Simulation summary

We ran MACE-MPA-0 (machine-learned potential) on simple cubic Sb and found that its isotropic shear modulus μ (Hill approximation) is 24.23 GPa, its Hill Young's modulus EH is 61.93 GPa and its relative energy vs. the R-3m polymorph is 47.74 meV/atom. In experiments on Sb (R-3m), the shear modulus is 19.61 GPa (polycrystal, 298 K) and the Young's modulus is 77.9 GPa (298 K).
We ran MACE-MPA-0 (machine-learned potential) on Sn2Si3C4Ge [R3m] and found that its elastic modulus C44 is 48.86 GPa.
We ran PBEsol on LaSc2S4Br [P4/mmm, tetragonal] and found that its orientationally averaged effective hole mass (harmonic average) is 0.612 m0, its isotropic shear modulus μ (Hill approximation) is 15.35 GPa, its Hill Young's modulus EH is 42.27 GPa, its elastic modulus C11 is 92.41 GPa and its elastic modulus C12 is 59.86 GPa.
When a sheet of PbSeO3 is calculated with PBEsol, the computed direct band gap is 3.854 eV.
When TiSiC2 [P63mc, hexagonal] is calculated with vdW-DF-cx, the average volume per atom is 11.8 Å³ per atom.
We ran MS2 on RhPtCu2 [P4/mmm, tetragonal] and found that its computed bandgap energy is 0.00 eV.
When HgBr [I4/mmm, tetragonal] (-0.8% strain applied along the [100] axis) is calculated with r2SCAN+D3(BJ) (remark: doubtful), the orientationally averaged effective hole mass (harmonic average) is 0.716 m0.
We ran PBE on ZrRu2Nb2N5 [Imm2] (at 5 GPa) and found that its mean density of states in a window of roughly ±0.2 eV centred on EF is 0.504 states/eV per atom.
When TaBSi2 [P3m1] is calculated with r2SCAN, the computed bandgap energy is 0.00 eV.
We ran GW (G0W0 from PBE) on ordered AlP0.5As0.5 [P-4m2, tetragonal] and found that its computed bandgap energy is 2.12 eV.
When Fe2Tl [Cmmm, orthorhombic] is calculated with r2SCAN (remark: not the ground state; doubtful: it includes the strain energy of another functional's geometry), the formation energy is 0.62 eV per atom.
We ran vdW-DF-cx on B2 MnZn [Pm-3m] and found that its magnetization M is 0.00 μB per atom.
When GeSi3C3Sn [P3m1, trigonal] (-0.8% strain applied along the [11-20] axis) is calculated with revTPSS, the computed bandgap energy is 0.00 eV.
We ran WC on In2Al2NAs3 [Pm, monoclinic] (+2.4% strain applied along the [100] axis) and found that its mean density of states in a window of roughly ±0.2 eV centred on EF is 0.088 states/eV per atom, its energy relative to the unstrained structure is 2.257 meV/atom and its σ (uniaxial, tension positive) is 1.434 GPa.
We ran PBE on HgCuC2O6 [R-3, rhombohedral] and found that its formation energy is -0.97 eV per atom.
When ordered Sn0.75Si0.75Ge0.5C [P3m1, trigonal] (at p = 10 GPa) is calculated with PBE (remark: doubtful), the mean density of states in a window of roughly ±0.4 eV centred on EF is 0.145 states/eV per atom.
We ran PET-OMat-S (machine-learned potential) on IrAuZn2Ge2 [R3m, rhombohedral] and found that its isotropic shear modulus μ (Hill approximation) is 16.85 GPa, its Hill Young's modulus EH is 47.75 GPa, its elastic modulus C11 is 126.9 GPa, its elastic modulus C12 is 84.76 GPa, its elastic modulus C13 is 78.96 GPa and its elastic modulus C33 is 120.9 GPa.
We ran LDA on Nb2O5 [Pmmn, orthorhombic] ((010)-plane biaxial strain: +1.5%) and found that its orientationally averaged effective hole mass (harmonic average) is 2.114 m0, its energy relative to the unstrained structure is 4.913 meV/atom and its average in-plane stress (σxx + σyy)/2 (tensile > 0) is 4.005 GPa.
We ran r2SCAN on Y3GeN3O2 [Fmm2] (+1.5% biaxial strain in the (001) plane) and found that its orientationally averaged effective hole mass (harmonic average) is 1.010 m0, its energy relative to the unstrained structure is 5.420 meV/atom and its average in-plane stress (σxx + σyy)/2 (tensile > 0) is 4.742 GPa.
When Cu2GeSnO4 [P4mm] is calculated with rev-vdW-DF2, the mean density of states in a window of roughly ±0.2 eV centred on EF is 0.295 states/eV per atom.
We ran r2SCAN on IrPtNi2Si4 [Pm, monoclinic] (-0.5% strain applied along the [001] axis) and found that its mean density of states in a window of roughly ±0.2 eV centred on EF is 0.255 states/eV per atom, its energy relative to the unstrained structure is 0.230 meV/atom and its σ (uniaxial, tension positive) is -1.067 GPa.
When cubic spinel Ge3N4 is calculated with PBE, the relative energy vs. the P31c polymorph is 107.0 meV/atom.
When a sheet of ZrSSe is calculated with r2SCAN (remark: doubtful), the conduction band minimum below the vacuum level is 5.07 eV.
When VHfTaC3 [P-3m1] (P-3m1 order with 17% unlike pairs) is calculated with PBEsol, the mean density of states in a window of roughly ±0.4 eV centred on EF is 0.365 states/eV per atom.
When HfTi2C3 [C2/m, monoclinic] is calculated with PBE, the formation energy is -0.87 eV per atom.
When CdPSe3 [R-3, rhombohedral] (ε_biax = +2% in the (0001) plane, all other strains zero) is calculated with r2SCAN+D3(BJ), the energy relative to the unstrained structure is 6.388 meV/atom and the average in-plane stress (σxx + σyy)/2 (tensile > 0) is 2.158 GPa.
We ran WC on ScVSiGe [Pmc21, orthorhombic] and found that its mean density of states in a window of roughly ±0.2 eV centred on EF is 0.403 states/eV per atom.
When ordered Sn0.125Ge0.875 [Amm2, orthorhombic] (+2% strain applied along the [100] axis) is calculated with PBEsol, the longest center-to-vertex distance in the Sn coordination polyhedron is 2.600 Å and the mean transverse normal strain is -0.463 %.
We ran PET-OMat-S (machine-learned potential) on NbV2In [Ama2, orthorhombic] ((001)-plane biaxial strain: +0.75%) and found that its energy relative to the unstrained structure is 0.988 meV/atom and its average in-plane stress (σxx + σyy)/2 (tensile > 0) is 1.244 GPa.
When SnSi4C5 [R3m] (+2.25% shear strain between [1-100] and [0001]) is calculated with LAK, the computed bandgap energy is 1.63 eV.
We ran rigid-ion Morse (force field) on TiGeO4 [Cmmm] (+0.8% biaxial strain in the (001) plane) and found that its energy relative to the unstrained structure is 1.750 meV/atom and its average in-plane stress (σxx + σyy)/2 (tensile > 0) is 3.482 GPa.
We ran PET-OMAD-S (machine-learned potential) on In3GaNAs3 [Pm, monoclinic] (remark: without LO-TO splitting) and found that its highest Γ-point phonon frequency is 473 cm-1.